1. L12 TiCo3 [Pm-3m]: r2SCAN meta-GGA states at the Fermi level 0.85 per eV per atom
2. Ca2IrZn [Amm2]: r2SCAN meta-GGA states at the Fermi level 0.39 per eV per atom
3. AuTeSe [P3m1]: r²SCAN+rVV10 states at the Fermi level 0.42 per eV per atom
4. YIrIn2 [Cmcm]: r2SCAN meta-GGA states at the Fermi level 0.56 per eV per atom